| formula | symmetry | system | method | energy of substitution [eV] |
|---|---|---|---|---|
| ScRh3B | R-3m | Al-for-B substitution, 1/7 substitution | PET-OMAD-S (machine-learned potential) | 3.01 |